Calculated properties

HSE06 gives F on O's site in amorphous InGaZnO4 (at an O site originally bonded to Zn at 1.97 Å, Ga at 2.01 Å, In at 2.11 Å, In at 2.54 Å) (remark: a learned potential made the glass; not checked against measurements; one site in one model) an energy change on filling the oxygen vacancy from ½F2 (charge 0 before and +1 after, Fermi level at the conduction band edge, negative if favourable) of -4.50 eV and an energy change on filling the oxygen vacancy from ½F2 (charge +2 before and +1 after, Fermi level at the conduction band edge, negative if favourable) of -4.94 eV. HSE06 (relaxed in HSE06) gives the N-for-O substitution in amorphous In-Ga oxide with 1 In to every 5 Ga (at an O site originally bonded to Ga at 1.89 Å, Ga at 1.93 Å, Ga at 2.06 Å, Ga at 2.28 Å) (remark: a learned potential made the glass; not checked against measurements, and a related check on crystals missed; one site in one model) an energy change on filling the oxygen vacancy from ½N2 (charge 0 before and -1 after, Fermi level at the conduction band edge, negative if favourable) of -0.15 eV and an energy change on filling the oxygen vacancy from ½N2 (charge +2 before and -1 after, Fermi level at the conduction band edge, negative if favourable) of 0.07 eV. HSE06 predicts that the F-for-O substitution in amorphous In-Zn oxide with 1 In to every 1 Zn (mean over sites) (remark: a learned potential made the glass; not checked against measurements) has an energy change on filling the oxygen vacancy from ½F2 (charge +2 before and +1 after, Fermi level at the conduction band edge, negative if favourable) of -4.22 eV. DD-PBE0 predicts that the N-for-O substitution in amorphous Ga-Zn oxide with 2 Ga to every 1 Zn (at an O site originally bonded to Ga at 1.85 Å, Ga at 1.90 Å, Ga at 1.90 Å) (remark: a learned potential made the glass; not checked against measurements, and a related check on crystals missed; one site in one model) has an energy change on filling the oxygen vacancy from ½N2 (charge 0 before and -1 after, Fermi level at the conduction band edge, negative if favourable) of -1.40 eV and an energy change on filling the oxygen vacancy from ½N2 (charge +2 before and -1 after, Fermi level at the conduction band edge, negative if favourable) of -3.97 eV.